DFT results

PdSnU (P6₃/mmc), (11-20) facet, PdSnU termination above PdSnU by r2SCAN → work function 3.89 eV
Mg₂O₉V₄ (C2/c), (10-1) facet, a half layer of O termination above a half layer of O and O by r2SCAN → work function 3.84 eV
Mn₂RuSi₃Ti₃ (Amm2), (010) facet, Mn termination above Si by r2SCAN → work function 4.32 eV
Al₁₆Ir₇Ti₆ (Fm-3m), (100) facet, a half layer of Al termination above 4 Al and Ti by r2SCAN → work function 3.97 eV
LaNiZn (P-62m), (0001) facet, La₃Ni termination above Ni₂Zn₃ by r2SCAN → work function 2.78 eV
Sc3As2S (P-3m1), (0001) surface, ending in half a plane of S over Sc by r2SCAN → work function 4.25 eV
AuNi₄Tb (F-43m), (111) facet, 3 Ni termination above Tb by r2SCAN → work function 4.77 eV
YRh3O6 (Cmmm), (110) surface, ending in O over 2 Rh by r2SCAN → work function 3.91 eV
CaCu₂F₉ (P321), (01-11) facet, F termination above F and F by r2SCAN (remark: The work function lies outside the usual range, so it may be wrong; The electron affinity lies outside the usual range, so it may be wrong) → work function 9.28 eV
Cu₄Hf₃Si₂ (P-62m), (11-21) facet, 2 Cu termination above Hf by r2SCAN → work function 4.23 eV
AgCu₃F₉ (P2₁/m), (001) facet, F termination above Cu₂F by r2SCAN → work function 7.48 eV
Mo2N (P63/mmc), (0001) surface, ending in half a plane of N over Mo by r2SCAN → work function 5.57 eV [lab value: Mo2N (phase not stated): work function 5.33 eV]
Al₁₆Pd₇Zr₆ (Fm-3m), (110) facet, Zr₂Pd₃Al₈ termination above 2 Al by r2SCAN → work function 4.30 eV
CoSnTh (P-62m), (11-21) facet, 2 Co termination above 2 Th by r2SCAN → work function 3.28 eV
AlCr₄Se₈ (F-43m), (100) facet, 2 Se termination above Cr₂Se₂ by r2SCAN → work function 5.56 eV
In₁₁Sr₃ (Immm), (011) facet, In termination above In and Sr by r2SCAN → work function 3.59 eV
Zr2TiInN (P4/mmm), (100) surface, ending in ZrIn over ZrTiN by r2SCAN → work function 3.88 eV
CCr₃Ga (Pm-3m), (110) facet, 2 Cr termination above CrGaC by r2SCAN → work function 3.96 eV
NiS₄TiV (Imma), (110) facet, TiVS₄ termination above Ni by r2SCAN → work function 5.38 eV
orthorhombic Ni₃Sn₂, (100) facet, Sn termination above NiSn by r2SCAN → work function 4.59 eV
Ga₃Pt₅ (Cmmm), (110) facet, Pt termination above PtGa by r2SCAN → work function 5.18 eV
Cu3Au-type TiZn₃, (110) facet, TiZn termination above 2 Zn by r2SCAN → work function 3.90 eV
CoIrMn₂Si₂Ti₂ (P-4m2), (101) facet, 2 Ti termination above CoIr by r2SCAN → work function 3.42 eV
AgAlZr (P-6m2), (0001) facet, AgAl termination above Zr by r2SCAN → work function 4.68 eV